Calculated properties

## rutile-type SiO2, (110) slab, thickness t = 5.9 Å
HSE06@PBE results
ionisation energy: 9.47 eV
experiment: SiO2 (amorphous): ionisation energy = 9.4 eV